First-principles data

## gaseous Hf(NMe2)2(OiPr)⁺, singlet, cation of: bis(dimethylamido)(isopropoxo)hafnium
ωB97X-D3(BJ) results
Hirshfeld charge on the Hf atom: 1.01 e
least positive Hirshfeld charge on one dimethylamido ligand: 0.00 e
most positive Hirshfeld charge on one dimethylamido ligand: 0.05 e
Hirshfeld charge on the isopropoxo ligand: -0.06 e

## gaseous HfCl3(OiPr), name: trichloro(isopropoxo)hafnium
ωB97X-D3(BJ) results
Hirshfeld charge on the Hf atom: 0.70 e
Hirshfeld charge on each Cl atom: -0.20 e
Hirshfeld charge on the isopropoxo ligand: -0.09 e